Calculated properties

Formula & Space group & System & Theory & Remark & Result \\
\hline
Ir5Pt3 & P4/mmm & - & DFT-HSE06 & - & wavenumber of the lowest-lying optical phonon at the Brillouin zone centre (negative if imaginary) 49.31 1/cm \\
CdGaAlSeS2Te & P1 & on the lattice of MgGaAlSeS2Te & DFT-PBEsol & - & wavenumber of the lowest-lying optical phonon at the Brillouin zone centre (negative if imaginary) 58.06 1/cm; average ε_∞ 7.120; direction-averaged n(0) 2.668 \\
tetragonal titanium orthosilicate & I-4m2 & - & DFT-PBEsol & - & wavenumber of the lowest-lying optical phonon at the Brillouin zone centre (negative if imaginary) 248.1 1/cm; average ε_∞ 5.022; direction-averaged n(0) 2.241; Δn (n_e − n_o) 0.067 \\
Na2InGaSe4 & I-4 & - & DFT (LDA) & - & wavenumber of the lowest-lying optical phonon at the Brillouin zone centre (negative if imaginary) 46.09 1/cm \\
cubic Au1 Ca1 Sb1 Sr1 & F-43m & - & MACE-MPA-0 (machine-learned potential) & - & wavenumber of the lowest-lying optical phonon at the Brillouin zone centre (negative if imaginary) 56.75 1/cm \\
orthorhombic Co1 Mo2 Rh1 & Pmmm & - & DFT-PBEsol & - & wavenumber of the lowest-lying optical phonon at the Brillouin zone centre (negative if imaginary) 123.5 1/cm \\
orthorhombic Al3 As3 Bi2 In2 & Imm2 & - & DFT-PBEsol & - & wavenumber of the lowest-lying optical phonon at the Brillouin zone centre (negative if imaginary) 20.97 1/cm \\
tetragonal Co3 Fe2 Ni1 & P4mm & - & EAM (force field) & - & wavenumber of the lowest-lying optical phonon at the Brillouin zone centre (negative if imaginary) 104.5 1/cm \\
monoclinic In2 S1 Sb2 Se1 Te4 & P2/m & on the lattice of Bi2Sb2SeSTe4 & r²SCAN+D3(BJ) & - & wavenumber of the lowest-lying optical phonon at the Brillouin zone centre (negative if imaginary) -61.44 1/cm \\
monoclinic I4 Li2 Sr1 & C2/m & - & PET-OMat-S (machine-learned potential) & - & wavenumber of the lowest-lying optical phonon at the Brillouin zone centre (negative if imaginary) 26.43 1/cm \\
gamma-titanium aluminide & P4/mmm & -3% uniaxial strain along [001], other dimensions held & PET-MAD-S 1.6 (machine-learned potential) & - & wavenumber of the lowest-lying optical phonon at the Brillouin zone centre (negative if imaginary) 302.4 1/cm \\
2H-vanadium ditelluride & - & - & r²SCAN+D3(BJ) & doubtful & wavenumber of the lowest-lying optical phonon at the Brillouin zone centre (negative if imaginary) 22.20 1/cm \\
Ti3RePd2 & P4/mmm & - & HISS & - & wavenumber of the lowest-lying optical phonon at the Brillouin zone centre (negative if imaginary) 60.43 1/cm \\
Ba2LaBiO6 & C2/m & - & DFT-r2SCAN & - & wavenumber of the lowest-lying optical phonon at the Brillouin zone centre (negative if imaginary) 56.20 1/cm \\
trigonal cadmium chloride & P3m1 & - & r²SCAN+D3(BJ) & - & wavenumber of the lowest-lying optical phonon at the Brillouin zone centre (negative if imaginary) 19.53 1/cm \\
monoclinic Cd1 Cu2 Pb1 S2 Se2 & C2 & +3.6% shear strain between [010] and [100] & PET-MAD-S 1.6 (machine-learned potential) & - & wavenumber of the lowest-lying optical phonon at the Brillouin zone centre (negative if imaginary) 57.58 1/cm \\
trigonal Bi4 S7 Sn1 & P-3m1 & +2.4% uniaxial strain along [11-20] & rVV10 & - & wavenumber of the lowest-lying optical phonon at the Brillouin zone centre (negative if imaginary) 16.29 1/cm \\
rhombohedral nickel stannate & R-3 & - & rigid-ion Morse (force field) & - & wavenumber of the lowest-lying optical phonon at the Brillouin zone centre (negative if imaginary) 147.1 1/cm \\
cubic germanium diphosphide & Pa-3 & at 16 GPa & DFT-HSE06 & - & wavenumber of the lowest-lying optical phonon at the Brillouin zone centre (negative if imaginary) 102.1 1/cm \\
NaScH4 & Cmcm & - & DFT-PBEsol & - & wavenumber of the lowest-lying optical phonon at the Brillouin zone centre (negative if imaginary) -440.6 1/cm \\
rhombohedral K3 Rb3 S2 Se3 Te1 & R3 & +0.75% uniaxial strain along [1-100] & DFT-PBEsol & - & wavenumber of the lowest-lying optical phonon at the Brillouin zone centre (negative if imaginary) 28.13 1/cm \\
hexagonal Ni1 P1 Ru1 & P-62m & - & MACE-MPA-0 (machine-learned potential) & - & wavenumber of the lowest-lying optical phonon at the Brillouin zone centre (negative if imaginary) 75.87 1/cm \\
tetragonal C1 Fe1 Y2 Zn1 & P4/mmm & +2.4% uniaxial strain along [110] & DFT-r2SCAN & - & wavenumber of the lowest-lying optical phonon at the Brillouin zone centre (negative if imaginary) 49.55 1/cm \\
orthorhombic ordered CdS0.2Te0.8 & Imm2 & - & DFT-PBEsol & - & wavenumber of the lowest-lying optical phonon at the Brillouin zone centre (negative if imaginary) 29.51 1/cm; average lattice thermal conductivity at 300 K 3.524 W/mK; lattice thermal conductivity (κ_xx + κ_yy + κ_zz)/3 at 300 K with one isotope per element 3.558 W/mK \\